We ran rev-vdW-DF2 on a coherent epitaxial W film on Mo(110) (remark: the same calculation in r2SCAN+rVV10 missed its lab check on wetting) and found that its formation energy per atom of monolayer 1 relative to the unstrained bulk metal (negative = wetting) is 0.14 eV, its layer-resolved formation energy per atom, ML 2, relative to unstrained bulk metal is 0.03 eV, its layer-resolved formation energy per atom, ML 3, relative to unstrained bulk metal is 0.02 eV, its change in surface energy on adding the first monolayer, relative to the bulk metal is 0.32 J/m^2, its binding energy per atom of the first monolayer relative to free atoms (positive = bound) is 8.59 eV and its first-monolayer subsurface energy relative to the surface overlayer, per atom (negative if burial is favoured) is -0.13 eV.
When the SiON wet-etch step in which HF and H3O⁺ jointly cleave the Si-O bond of the model cluster Si(NHSiH3)(OSiH3)(OH)-OSiH3 in water (3 extra explicit H2O, [preassociated etchant] = 1 M, associative alternative to the lowest-energy path found) is calculated with LC-ωPBE-D3(BJ)/SMD//B3LYP-D4 (remark: this method missed its lab check), the overall free-energy barrier ΔG‡ (25 °C, largest climb from the reactants or any earlier minimum) is 48.9 kJ mol⁻¹.
When hexagonal Al3 Zr4 (space group P6/mmm) ((0001)-oriented single crystal, current in the (0001) plane at 90° to [11-20], completely diffuse boundary scattering at the surfaces) is calculated with r2SCAN + a Boltzmann size-effect model (remark: not checked against measurements; its bulk resistivity comes from a calculation that missed its lab check), the resistivity at 295 K for a film thickness of 5 nm is 41.0 micro-ohm cm, the resistivity at 295 K for a film thickness of 10 nm is 35.6 micro-ohm cm and the resistivity at 295 K for a film thickness of 20 nm is 32.7 micro-ohm cm.
When H2O2-mediated oxidation of the SiGe model compound Si(GeH3)2(OH)–H at the Si–H bond in water (explicit solvation by 3 extra waters, 1 molar etchant, oxidation in more than one elementary step) is calculated with ωB97M-V/SMD//B3LYP-D4 (remark: this method missed its lab check; the change with temperature is unreliable), the overall free-energy barrier ΔG‡ (80 °C, largest climb from the reactants or any earlier minimum) is 128.5 kJ mol⁻¹ and the log10 of the pseudo-first-order Eyring rate constant per bond in s⁻¹ at 80 °C and 1 mol/L etchant is -6.1.
We ran optB88-vdW//rev-vdW-DF2 on W((CH3)3CN)(N(CH3)2)* → W(N(CH3)2)* + (CH3)3CN* on the W(110) surface (remark: this method puts whole depositions too far uphill) and found that its surface reaction energy ΔE, each adsorbate in its own cell is 0.19 eV.
We ran PBEsol on HSE06 geometries on Li on Hf's site in monoclinic HfO2 (space group P21/c) (charge -2, spin 1/2, about C1 symmetry, nucleus: O with 1 Li at 1.93 Å and 2 Hf at 1.95 to 2.02 Å, 2.81 Å from the atom with the most spin) (remark: this charge is never the stable one) and found that its ¹⁷O hyperfine coupling (Axx + Ayy + Azz)/3 is -6.42 MHz, its ¹⁷O axial hyperfine parameter b with A∥ = a + 2b is -7.64 MHz, its ¹⁷O nuclear quadrupole coupling e²Qq/h is 1.49 MHz and its net spin within the atom's Voronoi cell is 0.049 electrons.
When the gas-phase reaction AlMe2(OH) → AlMe2 + OH is calculated with PBE0-D3(BJ) (remark: not checked against measurements), the ΔH_diss(298 K) of the bond is 522.7 kJ mol⁻¹ and the entropy of reaction, ΔS_rxn (T = 298 K, P = 1 bar) is 144 J/(mol K).
We ran B2GP-PLYP-D3(BJ)//ωB97X-D3(BJ) on gaseous FeBr(CO)2 (name: bromodicarbonyliron) (remark: a ground state's spin is unsure; spin-contaminated) and found that its electronic energy of the doublet relative to the quartet is -0.14 eV.